{"formula": "Fe3 O3 Se2 Sr2", "sg": "Pbam", "case": "Sb on the Se site, 1 in 8", "xc": "r²SCAN", "unit-cell edge length a [angstrom]": 7.578, "unit-cell parameter b [angstrom]": 10.47, "length of lattice vector c [angstrom]": 4.052, "⟨dNN⟩ (dopant site, 4-fold coordination) [angstrom]": 2.720, "change in average atomic volume [%]": 1.776}
{"formula": "L12-ordered Fe₃Pt", "experiment": "a = 3.72 Å", "xc": "r²SCAN", "unit-cell edge length a [angstrom]": 3.745, "ρ [g/cm3]": 11.46, "average nearest-neighbor distance [angstrom]": 2.648, "smallest interatomic separation [angstrom]": 2.648}
{"formula": "Cr1 Ir5 Mo2", "sg": "Amm2", "case": "neutral Ir monovacancy (site 3 of 3), 32-atom cell", "xc": "N12", "average DOS within approximately ±0.4 eV of the Fermi level [states/eV per atom]": 0.825}
{"formula": "Ni3 Sc2 Si1", "sg": "P6₃/mmc", "case": "(101̄0) surface, 4.3 Å film", "xc": "PBEsol", "surface energy per unit area [J/m^2]": 1.96}